DFT results

Crystal & Space group & Case & Theory & Remark & Result \\
\hline
IGZO & P2/m, No. 10 & W_In–V_Ga, Ga and Zn ordered in rows, charge -1, spin 1/2, on the In site with 6 O at a mean 2.19 Å, about C1 symmetry, nucleus: W with 6 O at 1.80 to 2.10 Å, part of the defect and with the most spin & PBEsol on HSE06 geometries & sensitive to the k-mesh & net spin within the atom's Voronoi cell 0.664 electrons \\
R3m phase of InGaZnO4 with lanthanum impurities occupying 6.25% of the gallium lattice sites (7.7×10²⁰ per cm³) & - & crystal with Ga and Zn in separate layers, periodic array of neutral dopants, at the undoped r2SCAN lattice, no spin-orbit coupling & r²SCAN & not checked against measurements & host-band free-carrier density normalised to the dopant density 0.00 \\